* tristrontium silicate (space group P4/ncc, no. 130), wavelength: 405: HSE06 with independent particles, at 405 nm HSE06 refractive index at 405 nm (for photon energies below the direct gap) 1.78, birefringence Δn at 405 nm from the HSE06 band structure (for a photon energy below the direct gap) 0.006